[r²SCAN+U] W(AsO₃)(AsO₄) [P3̄]: ΔHf = -1.59 eV atom⁻¹
[DFT (r2SCAN)] CaGe₂O₅ [C2/c]: ΔHf = -2.20 eV atom⁻¹
[DFT (r2SCAN)] Chevrel-phase PuMo₆Se₈: ΔHf = -0.83 eV atom⁻¹
[DFT (r2SCAN)] Ba2Y2Sc6In4O3 [I-4m2]: ΔHf = -1.45 eV atom⁻¹
[r²SCAN+U] NiV2O6 [Pbam]: ΔHf = -2.09 eV atom⁻¹
[r²SCANh] Mg₇Be₈InS₁₆ [P2]: ΔHf = -1.32 eV atom⁻¹
[DFT (r2SCAN)] ScRu₄P₂ [P4₂/mnm]: ΔHf = -0.69 eV atom⁻¹
[hybrid DFT (HSE06)] Hf₂TaO₅N [P1̄]: ΔHf = -3.08 eV atom⁻¹